When N on O's site next to Sn on In's site in bixbyite In2O3 (space group Ia-3) (charge +1, spin 1/2, on the In site with 6 O at a mean 2.18 Å, about C1 symmetry, nucleus: In with 5 O at 2.16 to 2.23 Å and 1 N at 2.17 Å, 2.17 Å from the atom with the most spin) is calculated with HSE06, the indium-115 quadrupole coupling constant eQV_zz/h is -148 MHz, the ηQ is 0.75, the ∫(ρ↑ − ρ↓) dV over the atom's Voronoi cell is -0.006 electrons, the s-orbital spin population in the atom's PAW sphere is -0.006 electrons, the p-orbital spin population in the atom's PAW sphere is -0.006 electrons and the atomic d spin population ρd (PAW sphere) is 0.001 electrons. We ran PBEsol on HSE06 geometries on In on Sn's site next to In on Sn's site in rutile SnO2 (space group P42/mnm) (charge 0, spin 1, about Cs symmetry, nucleus: In with 6 O at 2.07 to 2.23 Å, part of the defect, 2.23 Å from the atom with the most spin) (remark: not a gapped ground state in this method) and found that its indium-115 quadrupole coupling constant eQV_zz/h is -102 MHz and its ∫(ρ↑ − ρ↓) dV over the atom's Voronoi cell is -0.004 electrons.